crystal  symmetry  system  theory  remark  result
SnAuNi2  I4/mmm  -  PET-OMat-S (machine-learned potential)  -  elastic constant C44 69.13 GPa; Poisson's ratio (Hill average) 0.388
ordered CuTe0.5Se1.5(010) slab  Cc  film thickness 5.7 Å  HSE12  -  calculated band gap 1.06 eV
CuFr2F6  Fm-3m  substitutional O impurity at the F site (OF), 1 in every 24 substituted  DFT-PBEsol  doubtful: the cells may differ in a second way, such as a distortion that only some of them made, so their differences needn't come from the stated change  density of states within about 0.4 eV of the Fermi level 0.371 states/eV per atom
MgBaSi  Pnma  neutral Si vacancy defect (VSi), 24-atom supercell  DFT-HSE06  -  calculated widest gap near the Fermi level 0.393 eV; calculated gap between filled and empty levels 0.022 eV
Ti2RhNiSb2  R3m  P substituting for Sb (next to 3 Ni, 1 Rh and 6 Ti), 1 in 8  r2SCAN+rVV10  doubtful: the cells may be in different spin or electronic states, so their differences needn't come from the stated change  density of states within about 0.4 eV of the Fermi level 0.660 states/eV per atom
IrMoNbZr  F-43m  neutral Mo vacancy defect (VMo), pure-element reservoirs, 32-atom supercell  PET-MAD-S 1.6 (machine-learned potential)  -  formation energy 0.45 eV
HfTiCrN3(11-20) slab  P3m1  film thickness 6.1 Å  DFT-HSE06  not the ground state  calculated band gap 0.00 eV
AgMgBa  Pnma  substitutional Li impurity at the Mg site (LiMg), 1 in every 8 substituted  DFT-r2SCAN  -  substitution energy 0.05 eV